Computed values

amorphous InGaZnO4, O atom (bonded to 2 In and 1 Ga; 3.44 Å from the defect) at interstitial H (charge +1; as a hydroxyl; nearest metals Zn at 2.2 Å, Ga at 2.4 Å, In at 2.7 Å, Ga at 2.8 Å and In at 2.9 Å) by r²SCAN (remark: not checked against measurements; a learned potential made the glass; without the cell's charged background, about 0.2 eV higher per unit of positive charge; with the core hole its sign may differ) => initial-state contribution to the O 1s binding energy shift from the average over O atoms in the defect-free film -0.80 eV, initial-state O 1s core-level binding energy shift relative to the same atom in the defect-free structure -0.01 eV